Simulation summary

- Nb2N (space group P-31m), interstitial F, most stable site, F next to 4 Nb and 3 N: r2SCAN meta-GGA d$_{min}$(F-Nb) 2.06 Å, d$_{min}$(F-N) 2.29 Å, F offset from the nearest ideal Nb position 1.57 Å